We ran r²SCAN+D3(BJ) on Sn<sub>3</sub>TiSe<sub>8</sub> (P2/m) and found that its mean atomic volume is 25.3 Å³ per atom.